r2SCAN meta-GGA predicts that InB5O8(OH)2 (space group No. 5) has a single-crystal elastic constant C11 of 343 GPa, a single-crystal elastic constant C12 of 123 GPa, a single-crystal elastic constant C13 of 104 GPa, a single-crystal elastic constant C22 of 415 GPa, a single-crystal elastic constant C23 of 102 GPa and a single-crystal elastic constant C33 of 365 GPa.
r2SCAN meta-GGA gives Y4SnCSb (space group Cmcm) a single-crystal elastic constant C11 of 138 GPa, a single-crystal elastic constant C12 of 33.2 GPa, a single-crystal elastic constant C13 of 43.0 GPa, a single-crystal elastic constant C22 of 157 GPa, a single-crystal elastic constant C23 of 33.3 GPa and a single-crystal elastic constant C33 of 138 GPa.
r2SCAN meta-GGA gives SrNb2V2O11 (space group R-3m) a single-crystal elastic constant C11 of 184 GPa, a single-crystal elastic constant C12 of 87.1 GPa, a single-crystal elastic constant C13 of 61.2 GPa, a single-crystal elastic constant C33 of 132 GPa, a single-crystal elastic constant C44 of 37.1 GPa and a single-crystal elastic constant C14 of 11.9 GPa.
r2SCAN meta-GGA gives Sc12Cu6In (space group No. 204) a single-crystal elastic constant C11 of 122 GPa, a single-crystal elastic constant C12 of 54.0 GPa and a single-crystal elastic constant C44 of 39.3 GPa.
r2SCAN meta-GGA predicts that LiCd2GaS4 (space group I-42m) has a single-crystal elastic constant C11 of 68.2 GPa, a single-crystal elastic constant C12 of 40.3 GPa, a single-crystal elastic constant C13 of 46.2 GPa, a single-crystal elastic constant C33 of 67.9 GPa, a single-crystal elastic constant C44 of 30.1 GPa and a single-crystal elastic constant C66 of 24.6 GPa.
r2SCAN meta-GGA gives La2Cu6Si3 (space group No. 189) a single-crystal elastic constant C11 of 152 GPa, a single-crystal elastic constant C12 of 76.3 GPa, a single-crystal elastic constant C13 of 71.4 GPa, a single-crystal elastic constant C33 of 157 GPa and a single-crystal elastic constant C44 of 33.5 GPa.
r2SCAN meta-GGA predicts that Zr2Pt9Al (space group No. 123) has a single-crystal elastic constant C11 of 335 GPa, a single-crystal elastic constant C12 of 196 GPa, a single-crystal elastic constant C13 of 196 GPa, a single-crystal elastic constant C33 of 335 GPa, a single-crystal elastic constant C44 of 126 GPa and a single-crystal elastic constant C66 of 124 GPa.
r2SCAN+rVV10 predicts that CdZnTe2 (space group No. 8) has a single-crystal elastic constant C11 of 74.9 GPa, a single-crystal elastic constant C12 of 30.1 GPa, a single-crystal elastic constant C13 of 36.3 GPa, a single-crystal elastic constant C22 of 70.2 GPa, a single-crystal elastic constant C23 of 35.5 GPa and a single-crystal elastic constant C33 of 69.4 GPa.
r2SCAN+rVV10 gives CuTc2O8 (space group No. 2) a single-crystal elastic constant C24 of -5.6 GPa, a single-crystal elastic constant C25 of -1.2 GPa, a single-crystal elastic constant C26 of 0.7 GPa, a single-crystal elastic constant C34 of 1.8 GPa, a single-crystal elastic constant C35 of 5.1 GPa and a single-crystal elastic constant C36 of 6.6 GPa.
r2SCAN+U+rVV10 gives VCl4 (space group No. 2) a single-crystal elastic constant C44 of 5.4 GPa, a single-crystal elastic constant C55 of 5.6 GPa, a single-crystal elastic constant C66 of 5.8 GPa, a single-crystal elastic constant C14 of 1.1 GPa, a single-crystal elastic constant C15 of -0.4 GPa and a single-crystal elastic constant C16 of -0.3 GPa.
r2SCAN+rVV10 predicts that C8H2Cu2O6 (space group R-3) has a single-crystal elastic constant C11 of 31.0 GPa, a single-crystal elastic constant C12 of 24.0 GPa, a single-crystal elastic constant C13 of 13.4 GPa, a single-crystal elastic constant C33 of 26.8 GPa, a single-crystal elastic constant C44 of 18.3 GPa and a single-crystal elastic constant C14 of 3.9 GPa.
r2SCAN+rVV10 predicts that In4Bi (space group No. 12) has a single-crystal elastic constant C11 of 59.5 GPa, a single-crystal elastic constant C12 of 42.9 GPa, a single-crystal elastic constant C13 of 39.8 GPa, a single-crystal elastic constant C22 of 44.8 GPa, a single-crystal elastic constant C23 of 38.8 GPa and a single-crystal elastic constant C33 of 42.3 GPa.
r2SCAN meta-GGA predicts that monoclinic HfO2 (space group No. 14) has a single-crystal elastic constant C44 of 96.0 GPa, a single-crystal elastic constant C55 of 99.7 GPa, a single-crystal elastic constant C66 of 142 GPa, a single-crystal elastic constant C15 of 47.5 GPa, a single-crystal elastic constant C25 of -9.6 GPa and a single-crystal elastic constant C35 of 7.3 GPa.
r2SCAN+U predicts that SrMn3(PO4)3 (space group No. 74) has a single-crystal elastic constant C11 of 196 GPa, a single-crystal elastic constant C12 of 79.2 GPa, a single-crystal elastic constant C13 of 67.1 GPa, a single-crystal elastic constant C22 of 162 GPa, a single-crystal elastic constant C23 of 61.1 GPa and a single-crystal elastic constant C33 of 188 GPa.
r2SCAN+rVV10 gives NaCaB5O6(OH)6·5H2O (space group P-1) a single-crystal elastic constant C24 of -6.4 GPa, a single-crystal elastic constant C25 of 1.2 GPa, a single-crystal elastic constant C26 of 4.9 GPa, a single-crystal elastic constant C34 of -1.1 GPa, a single-crystal elastic constant C35 of 0.5 GPa and a single-crystal elastic constant C36 of 4.0 GPa.
r2SCAN meta-GGA gives Mg2ZnWO6 (space group No. 146) a single-crystal elastic constant C11 of 276 GPa, a single-crystal elastic constant C12 of 109 GPa, a single-crystal elastic constant C13 of 81.0 GPa, a single-crystal elastic constant C33 of 258 GPa, a single-crystal elastic constant C44 of 75.3 GPa and a single-crystal elastic constant C14 of 11.7 GPa.
r2SCAN meta-GGA predicts that TlCuZrSe2S (space group No. 63) has a single-crystal elastic constant C11 of 105 GPa, a single-crystal elastic constant C12 of 22.2 GPa, a single-crystal elastic constant C13 of 19.0 GPa, a single-crystal elastic constant C22 of 54.6 GPa, a single-crystal elastic constant C23 of 23.1 GPa and a single-crystal elastic constant C33 of 137 GPa.
r2SCAN+rVV10 predicts that HfGe2F8 (space group C2/m) (remark: elastically unstable) has a single-crystal elastic constant C11 of 47.9 GPa, a single-crystal elastic constant C12 of 2.0 GPa, a single-crystal elastic constant C13 of 14.9 GPa, a single-crystal elastic constant C22 of 123 GPa, a single-crystal elastic constant C23 of 13.4 GPa and a single-crystal elastic constant C33 of 32.7 GPa.
r2SCAN meta-GGA gives La3Ag4Ga4 (space group No. 71) a single-crystal elastic constant C44 of 33.4 GPa, a single-crystal elastic constant C55 of 29.3 GPa and a single-crystal elastic constant C66 of 27.7 GPa.
r2SCAN meta-GGA predicts that Ca2RhCu (space group P21/m) has a single-crystal elastic constant C11 of 75.1 GPa, a single-crystal elastic constant C12 of 39.2 GPa, a single-crystal elastic constant C13 of 28.2 GPa, a single-crystal elastic constant C22 of 78.6 GPa, a single-crystal elastic constant C23 of 31.3 GPa and a single-crystal elastic constant C33 of 72.5 GPa.
r2SCAN meta-GGA predicts that TiWSi (space group No. 62) has a single-crystal elastic constant C44 of 129 GPa, a single-crystal elastic constant C55 of 113 GPa and a single-crystal elastic constant C66 of 155 GPa.
r2SCAN meta-GGA gives LiSr2InGe2 (space group No. 62) a single-crystal elastic constant C11 of 70.3 GPa, a single-crystal elastic constant C12 of 25.1 GPa, a single-crystal elastic constant C13 of 18.8 GPa, a single-crystal elastic constant C22 of 93.0 GPa, a single-crystal elastic constant C23 of 25.8 GPa and a single-crystal elastic constant C33 of 83.4 GPa.
r2SCAN meta-GGA predicts that Ir2CuGa2 (space group P4/mbm) (remark: elastically unstable) has a single-crystal elastic constant C11 of 187 GPa, a single-crystal elastic constant C12 of 263 GPa, a single-crystal elastic constant C13 of 146 GPa, a single-crystal elastic constant C33 of 321 GPa, a single-crystal elastic constant C44 of 93.7 GPa and a single-crystal elastic constant C66 of 36.4 GPa.
r2SCAN meta-GGA predicts that Ca2PtZn5 (space group No. 63) has a single-crystal elastic constant C11 of 110 GPa, a single-crystal elastic constant C12 of 41.0 GPa, a single-crystal elastic constant C13 of 42.4 GPa, a single-crystal elastic constant C22 of 101 GPa, a single-crystal elastic constant C23 of 57.6 GPa and a single-crystal elastic constant C33 of 112 GPa.